bare Si(100) with tilted surface dimers in a p(2×2) arrangement, etch step (*Si)2(*SiCl)SiCl → (*Si)2SiCl2 + *Si (Cl moving from its neighbour; once the site has reacted with 1 Cl2), 1.18 nm² surface cell by r2SCAN+rVV10 → zero-point correction to the activation barrier -0.03 eV
amorphous SiO$_2$ surface with an OH density of 4.1 nm⁻², etch step (*O)3Si(OH) + HI(g) → (*O)3SiI + H2O(g) (HI replacing OH), reactant-state bonds at one Si centre: r(Si–O) = 1.59/1.61/1.64/1.65 Å, cell area = 1.45 nm² by r2SCAN+rVV10 (remark: one patch of a glass that a learned potential made; one site of one small amorphous model; the surface is metastable, as it has a lower form) → zero-point correction to the activation barrier (from the adsorbed state) 0.10 eV, zero-point correction to the transition-state energy (relative to the separated reactants) 0.14 eV, zero-point correction to the adsorption energy before reaction 0.04 eV, zero-point correction to the reaction energy (from the separated reactants to the separated products) 0.04 eV
slab of Ge(111) whose top-layer atoms are each capped with one H, etch step (*Ge)2GeF2 + HF(g) + NH3(g) → (*Ge)GeF3 + *GeH + NH3(g) (HF breaking the Ge-Ge back bond, with NH3 as the proton's relay; once the site has reacted with 1 HF), 1.25 nm² surface cell by r2SCAN+rVV10 → zero-point correction to the activation barrier (from the adsorbed state) -0.10 eV, zero-point correction to the transition-state energy (relative to the separated reactants) 0.06 eV, zero-point correction to the co-adsorption energy of both molecules before reaction 0.16 eV, zero-point correction to the reaction energy (from the separated reactants to the separated products) 0.01 eV
LaF3(0001), ligand transfer F* + Si(CH3)4 → CH3* + SiF(CH3)3, which hands CH3 to a top La atom (originally bonded to 9 F), 1.33 nm² cell by r2SCAN+rVV10 → zero-point correction to the activation barrier (from the adsorbed state) -0.03 eV, zero-point correction to the transition-state energy (relative to the separated reactants) 0.02 eV, zero-point correction to the adsorption energy before reaction 0.05 eV
clean GaN (11-20), reaction Mg(C5H5)2(g) → MgC5H5* + C5H5* (dissociative adsorption; MgC5H5 goes to the Ga atom and C5H5 to the N atom) at two top atoms that surface each other across a trough (bare Ga and bare N), 1.14 nm² surface cell by r2SCAN+rVV10 (remark: crowded by its periodic images; the saddle covers only a later part of the step) → zero-point correction to the activation barrier (from the adsorbed state) -0.05 eV, zero-point correction to the transition-state energy (relative to the separated reactants) -0.05 eV
uncovered Co(0001) surface, reaction Cl* + SiMe3* → SiMe3Cl (ligand's removal by a reducing agent's fragment; following SiMe3Cl → SiMe3* + Cl*; the grafted Si is bonded to three Co of the surface), 0.84 nm² surface cell by r2SCAN+rVV10 → zero-point correction to the activation barrier 0.01 eV, zero-point correction to the reaction energy (to the separated products) 0.01 eV
H-covered 4H-SiC(000-1) with bilayer steps, apart from the reacting sites, reaction C3H8(g) → CH(CH3)2* + H* (dissociative adsorption; CH(CH3)2 goes to the Si atom and H to the C atom) at an atom of a step's edge and a top atom bonded to it (bare Si and bare C), 2.62 nm² surface cell by r2SCAN+rVV10 → zero-point correction to the activation barrier (from the adsorbed state) -0.13 eV, zero-point correction to the transition-state energy (relative to the separated reactants) -0.15 eV, zero-point correction to the adsorption energy before reaction -0.02 eV, zero-point correction to the reaction energy (from the separated reactants to the product) -0.01 eV
CuCl$_2$ (001) surface, ligand transfer Cl* + HCOOH → HCOO* + HCl, which hands HCOO to a top Cu atom (originally bonded to 4 Cl), 1.67 nm² surface cell by r2SCAN+rVV10 (remark: a lower magnetic state may exist; the saddle may be that of another motion) → zero-point correction to the activation barrier (from the adsorbed state) -0.11 eV, zero-point correction to the transition-state energy (relative to the separated reactants) -0.09 eV
clean strained-Si (001) surface (2×1, −1.5% in-plane strain), reaction Ge (adatom) + Si (top layer) → Ge (top layer) + Si (adatom) (an adatom's exchange into the top layer), 2.29 nm² surface cell by r2SCAN+rVV10 (remark: a bare dimer is flat rather than buckled in some state; its electronic state is in doubt) → zero-point correction to the activation barrier -0.03 eV
RuAl(110) surface carrying 1.0 Br atoms per nm² on its terrace, etch step *AlBr + *Br → AlBr2(g) (the Al is an adatom, and takes Br from the terrace), 1.00 nm² surface cell by r2SCAN+rVV10 (remark: its electronic state is in doubt; r2SCAN+rVV10's magnetism here may be an artefact) → zero-point correction to the activation barrier 0.00 eV
hydroxylated anatase TiO$_2$(001), with 4.7 terminal OH per nm², etch step HCl(g) → Cl (on 1 Ti) + H (on 1 O) (HCl splitting its H-Cl bond, starting over Ti and O), 1.28 nm² surface cell by r2SCAN+rVV10 → zero-point correction to the activation barrier (from the adsorbed state) -0.06 eV, zero-point correction to the transition-state energy (relative to the separated reactants) -0.02 eV, zero-point correction to the adsorption energy before reaction 0.04 eV, zero-point correction to the reaction energy (from the separated reactants to the product) 0.11 eV
β-Si$_3$N$_4$(10-10) with respective NH$_2$ and NH surface densities of 4.5 and 4.5 nm⁻², reaction NH2* + aniline → NHPh* + NH3 (surface group's replacement), 1.32 nm² supercell by r2SCAN+rVV10 → zero-point correction to the activation barrier (from the adsorbed state) -0.01 eV, zero-point correction to the transition-state energy (relative to the separated reactants) 0.01 eV, zero-point correction to the adsorption energy before reaction 0.01 eV, zero-point correction to the reaction energy (from the separated reactants to the separated products) -0.08 eV
otherwise H-covered InN(0001), reaction In(CH3)3(g) + NH2* → NH(In(CH3)2)* + CH4(g) (exchange with a surface group; the two bonds swap partners) at a surface In atom, H on three top atoms in four, a neighbouring In bears H, 1.30 nm² cell by r2SCAN+rVV10 (remark: the surface rearranged as it relaxed) → zero-point correction to the activation barrier (from the adsorbed state) -0.11 eV, zero-point correction to the transition-state energy (relative to the separated reactants) -0.08 eV, zero-point correction to the adsorption energy before reaction 0.04 eV, zero-point correction to the reaction energy (from the separated reactants to the separated products) 0.00 eV
uncovered Ru(0001) surface, reaction Me* + H* → CH4 (ligand's removal by adsorbed hydrogen; following CH4 → Me* + H*), 1.01 nm² surface cell by r2SCAN+rVV10 → zero-point correction to the activation barrier 0.01 eV, zero-point correction to the reaction energy (to the separated products) 0.13 eV
amorphous AlF$_3$, ligand transfer F* + AlCl(CH3)2 → CH3* + AlFCl(CH3), which hands CH3 to a top Al atom (originally bonded to 5 F), 1.39 nm² surface cell by r2SCAN+rVV10 (remark: one site of one small amorphous model) → zero-point correction to the activation barrier (from the adsorbed state) -0.03 eV, zero-point correction to the transition-state energy (relative to the separated reactants) 0.04 eV, zero-point correction to the adsorption energy before reaction 0.06 eV, zero-point correction to the reaction energy (from the separated reactants to the separated products) 0.01 eV
hydroxylated α-Al2O3(1-102), with 4.1 terminal OH and 4.1 bridging OH per nm², reaction O-H* + SiMe3(NMe2) → O-SiMe3* + HNMe2 (first ligand exchange), 1.22 nm² surface cell by r2SCAN+rVV10 (remark: other bonds change too; the saddle may be that of another motion) → zero-point correction to the activation barrier (from the adsorbed state) 0.03 eV, zero-point correction to the transition-state energy (relative to the separated reactants) 0.07 eV
clean AlAs (110), reaction Bi (adatom) + As (top layer) → Bi (top layer) + As (adatom) (an adatom's exchange into the top layer), 1.36 nm² surface cell by r2SCAN+rVV10 → zero-point correction to the activation barrier -0.01 eV, zero-point correction to the reaction energy -0.01 eV
Nb(110) with 0.8 Cl per nm² on its terrace, etch step *Nb + *Cl → NbCl(g) (the Nb is an adatom, and takes Cl from the terrace), 1.23 nm² cell by r2SCAN+rVV10 (remark: the saddle may be that of another motion) → zero-point correction to the activation barrier -0.01 eV
amorphous Ta2O5 with 4.7 OH per nm², reaction O-HfCl3* + H2O → O-HfCl2(OH)* + HCl (co-reactant's ligand exchange; following O-H* + HfCl4 → O-HfCl3* + HCl; the grafted Hf is bonded to two O and one OH of the surface), 1.27 nm² cell by r2SCAN+rVV10 (remark: one patch of a glass that a learned potential made; other bonds change too) → zero-point correction to the activation barrier (from the adsorbed state) -0.03 eV, zero-point correction to the transition-state energy (relative to the separated reactants) 0.08 eV, zero-point correction to the reaction energy (from the separated reactants to the separated products) -0.07 eV
clean Si(001)-2×1, with one P atom in the nearest like top site that isn't bonded to the site, reaction AsH3(g) → AsH2* + H* (dissociative adsorption) at the two atoms of one dimer (bare Si and bare Si), 2.36 nm² cell by r2SCAN+rVV10 (remark: the adsorbed state is at another site) → zero-point correction to the activation barrier (from the adsorbed state) -0.08 eV, zero-point correction to the adsorption energy before reaction 0.07 eV
clean Si(001)-2×1, strained by −3.0% in its plane, reaction Sn (adatom) + Si (top layer) → Sn (top layer) + Si (adatom) (an adatom's exchange into the top layer), 2.22 nm² cell by r2SCAN+rVV10 → zero-point correction to the activation barrier -0.03 eV, zero-point correction to the reaction energy 0.00 eV